## amorphous InGaZnO4 (cooled at 270 K/ps), O atom (bonded to 1 In, 1 Ga and 2 Zn; 2.87 Å from the defect) at an O vacancy holding one H (charge -1; as H on metal; the missing O was bonded to 1 In, 1 Ga and 2 Zn; nearest metals Ga at 1.9 Å, Zn at 2.1 Å, In at 2.3 Å, Ga at 2.4 Å and Zn at 2.5 Å)
r2SCAN results
remark: such values missed their lab check; a learned potential made the glass; metals trap two of the electrons, and in HSE06 such forms are almost never as stable as charge +1
quadrupole coupling C_Q of ¹⁷O: -3.40 MHz
field-gradient asymmetry η: 0.31